DFT results

## L12 TiIr3 (space group Pm-3m), -2% biaxial strain in the (111) plane
DFT (PBEsol) results
remark: without LO-TO splitting
highest optical phonon frequency at Γ: 250 cm^-1